DFT results

Calculations on a (0 1 0)-oriented arsenopyrite-type FeAsTe surface (12.1 Å film) with DFT (PBEsol) (remark: doubtful: the gap is so narrow that the bands may be crossed or inverted) yield a calculated lowest direct band-gap energy E$_{dir}$ of 0.150 eV.

Calculations on a (1 1 1)-oriented Hf$_2$Co$_6$B surface (space group Fm$\bar{3}$m) (8.6 Å film) with PET-OMat-S (machine-learned potential) yield a surface energy of 2.27 J m-2.

Calculations on SrMg$_2$P$_2$O$_8$ (space group P$\bar{3}$) with r²SCAN+rVV10 yield an effective mass of electrons of 0.51 mₑ.

Calculations on ZrCoZnIn (space group F$\bar{4}$3m) with DFT (PBEsol) yield a near-Fermi-level density of states (DOS, window half-width ≈ 0.4 eV) of 0.502 states/eV per atom.

Calculations on the (001) surface of Ti2Sn (space group Cmcm) (11.1 Å film) with hybrid DFT (HSE06) yield a calculated E$_{gap}$ of 0.00 eV.

Calculations on the neutral point defect H$_\text{i}$ in YSc$_2$Zn (space group P4mm) (32-atom cell, from the pure elements) with PET-OMAD-S (machine-learned potential) yield an E$_f$ of -1.18 eV.

With DFT (r2SCAN), we obtain for a (0 0 1)-oriented CoGa$_2$Al$_6$ surface (space group Immm) (6.2 Å film) a near-Fermi-level density of states (DOS, window half-width ≈ 0.2 eV) of 0.340 states/eV per atom.

Calculations on Ti$_5$TaIn$_4$ (space group P4/mmm) with DFT (PBEsol) yield a bulk modulus B of 114 GPa.

With DFT (PBEsol), we obtain for the (10-10) surface of WCo (space group P63/mmc) (8.3 Å film) a near-Fermi-level density of states (DOS, window half-width ≈ 0.2 eV) of 1.095 states/eV per atom.

With hybrid DFT (HSE06), we obtain for the point defect Au$_\text{Cu}$ in AgCuF$_6$ (space group R$\bar{3}$) (1 in 4) (remark: doubtful: it includes the strain energy of another functional's geometry) a substitutional energy of 1.27 eV.

With r²SCAN+D3(BJ)+SOC, we obtain for the point defect Ti$_\text{Sc}$ (3-fold site) in Sc$_3$P$_2$Bi (space group P6$_3$/mmc) (1 in 18) a near-Fermi-level density of states (DOS, window half-width ≈ 0.4 eV) of 0.403 states/eV per atom.

Calculations on the (111) surface of Pd6Zn2B (space group Fm-3m) (4.6 Å film) with WC yield a calculated E$_{gap}$ of 0.00 eV.

Calculations on a (0001)-oriented Nb$_4$W$_3$ surface (space group R$\bar{3}$m) (19.4 Å film) with DFT (r2SCAN) yield a work function φ of 4.08 eV.

With DFT (PBEsol), we obtain for a (11$\bar{2}$0)-oriented Ti$_3$Ru$_4$Zn surface (space group R$\bar{3}$m) (8.6 Å film) a near-Fermi-level density of states (DOS, window half-width ≈ 0.2 eV) of 0.778 states/eV per atom.

Calculations on the InGaAl2N4(010) surface (space group C2/m, No. 12) (7.5 Å thick film) with HISS yield a valence band maximum below the vacuum level of 5.12 eV.

With hybrid DFT (HSE06), we obtain for SnTaNbO$_6$ (space group Cm) a calculated E$_{gap}$ of 3.34 eV.